Calculated properties

formula	case	method	remark	result
indium zinc oxide (amorphous, 5 In per 1 Zn)	O atom (neighbours Zn at 1.93 Å (which has 5 O), In at 2.10 Å (5 O), In at 2.14 Å (6 O)), defect-free, quenched sample 3, 1 eV broadening, energy scale calibrated to ZnO's measured peak	r2SCAN with a full core hole	such values missed their lab check; a learned potential made the glass	onset of the O K-edge absorption (where the cross-section reaches 0.25 Mb) 531.11 eV; centroid of the O K-edge absorption (over 528 to 548 eV) 538.61 eV; peak energy of the O K-edge absorption (1st of 2 peaks) 535.7 eV; peak energy of the O K-edge absorption (2nd of 2 peaks) 546.2 eV
amorphous Ga2O3	O atom (of a hydroxyl; neighbours Ga at 1.88 Å (which has 4 O), Ga at 1.96 Å (6 O); H at 0.978 Å; 0.98 Å from the defect) at interstitial H (charge +1; as a hydroxyl; nearest metals Ga at 2.4 Å, Ga at 2.5 Å, Ga at 2.5 Å, Ga at 2.6 Å and Ga at 3.0 Å), 1 eV broadening, energy scale calibrated to ZnO's measured peak	r2SCAN with a full core hole	such values missed their lab check; a learned potential made the glass	onset of the O K-edge absorption (where the cross-section reaches 0.25 Mb) 534.39 eV; centroid of the O K-edge absorption (over 528 to 548 eV) 539.84 eV; peak energy of the O K-edge absorption (1st of 2 peaks) 536.6 eV; peak energy of the O K-edge absorption (2nd of 2 peaks) 540.7 eV
indium zinc oxide (amorphous, 1 In per 1 Zn)	O atom (neighbours Zn at 2.04 Å (which has 5 O), In at 2.11 Å (6 O), In at 2.18 Å (3 O), In at 2.23 Å (6 O); 3.4 Å from the defect) at an O vacancy (charge 0; the missing O was bonded to 2 In and 2 Zn; nearest metals In at 1.4 Å, Zn at 1.7 Å, In at 2.6 Å, Zn at 2.7 Å and Zn at 3.0 Å), 1 eV broadening, energy scale calibrated to ZnO's measured peak	LAK with a full core hole on r2SCAN geometries	such values missed their lab check; a learned potential made the glass; it may ionize in a larger cell	onset of the O K-edge absorption (where the cross-section reaches 0.25 Mb) 531.72 eV; centroid of the O K-edge absorption (over 528 to 548 eV) 538.53 eV; peak energy of the O K-edge absorption (1st of 2 peaks) 533.8 eV; peak energy of the O K-edge absorption (2nd of 2 peaks) 539.1 eV
underdense amorphous InGaZnO4 of density 5.24 g/cm³	O atom (neighbours Ga at 1.85 Å (which has 4 O), Zn at 2.10 Å (4 O), In at 2.22 Å (5 O), In at 2.25 Å (5 O)), defect-free, quenched sample 7, 1 eV broadening, energy scale calibrated to ZnO's measured peak	r2SCAN with half a core hole	such values missed their lab check; a learned potential made the glass	onset of the O K-edge absorption (where the cross-section reaches 0.25 Mb) 532.16 eV; centroid of the O K-edge absorption (over 528 to 548 eV) 538.76 eV; peak energy of the O K-edge absorption (1st of 4 peaks) 534.1 eV; peak energy of the O K-edge absorption (2nd of 4 peaks) 536.8 eV; peak energy of the O K-edge absorption (3rd of 4 peaks) 539.2 eV; peak energy of the O K-edge absorption (4th of 4 peaks) 541.4 eV
amorphous phase of In-Ga-Zn-O with 3:1:2 cation stoichiometry	O atom (of a hydroxyl; neighbours In at 2.21 Å (which has 5 O), In at 2.26 Å (6 O), In at 2.37 Å (6 O); H at 0.966 Å; 0.97 Å from the defect) at interstitial H (charge +1; as a hydroxyl; nearest metals Ga at 2.7 Å, In at 2.8 Å, In at 2.8 Å, In at 2.8 Å and Zn at 2.9 Å), 1 eV broadening, energy scale calibrated to ZnO's measured peak	r2SCAN with half a core hole	such values missed their lab check; a learned potential made the glass; includes a lasting rearrangement of the glass	onset of the O K-edge absorption (where the cross-section reaches 0.25 Mb) 533.44 eV; centroid of the O K-edge absorption (over 528 to 548 eV) 539.84 eV; peak energy of the O K-edge absorption (1st of 3 peaks) 535.3 eV; peak energy of the O K-edge absorption (2nd of 3 peaks) 541.2 eV; peak energy of the O K-edge absorption (3rd of 3 peaks) 543.8 eV
amorphous In-Ga-Zn oxide (In:Ga:Zn = 2:3:1)	O atom (neighbours Ga at 1.86 Å (which has 4 O), Zn at 1.88 Å (4 O), In at 2.10 Å (6 O)), defect-free, quenched sample 8, 1 eV broadening, energy scale calibrated to ZnO's measured peak	r2SCAN with a full core hole	such values missed their lab check; a learned potential made the glass	onset of the O K-edge absorption (where the cross-section reaches 0.25 Mb) 532.12 eV; centroid of the O K-edge absorption (over 528 to 548 eV) 538.40 eV; peak energy of the O K-edge absorption (1st of 2 peaks) 534.0 eV; peak energy of the O K-edge absorption (2nd of 2 peaks) 538.7 eV
amorphous Ga-Zn oxide (Ga:Zn = 1:2)	O atom (neighbours Zn at 1.90 Å (which has 4 O), Zn at 1.93 Å (4 O), Zn at 1.98 Å (4 O), Zn at 2.08 Å (4 O)), defect-free, quenched sample 7, rearranged to a lower form, 1 eV broadening, energy scale calibrated to ZnO's measured peak	r2SCAN with a full core hole	such values missed their lab check; a learned potential made the glass	onset of the O K-edge absorption (where the cross-section reaches 0.25 Mb) 531.99 eV; centroid of the O K-edge absorption (over 528 to 548 eV) 538.88 eV; peak energy of the O K-edge absorption (1st of 4 peaks) 534.5 eV; peak energy of the O K-edge absorption (2nd of 4 peaks) 536.8 eV; peak energy of the O K-edge absorption (3rd of 4 peaks) 544.4 eV; peak energy of the O K-edge absorption (4th of 4 peaks) 547.0 eV
gallium zinc oxide (amorphous, 5 Ga per 1 Zn)	O atom (neighbours Ga at 1.80 Å (which has 4 O), Ga at 1.86 Å (4 O), Zn at 1.99 Å (4 O)), defect-free, quenched sample 3, 1 eV broadening, energy scale calibrated to ZnO's measured peak	r2SCAN with a full core hole	such values missed their lab check; a learned potential made the glass	onset of the O K-edge absorption (where the cross-section reaches 0.25 Mb) 532.51 eV; centroid of the O K-edge absorption (over 528 to 548 eV) 538.75 eV; peak energy of the O K-edge absorption (1st of 2 peaks) 534.3 eV; peak energy of the O K-edge absorption (2nd of 2 peaks) 535.6 eV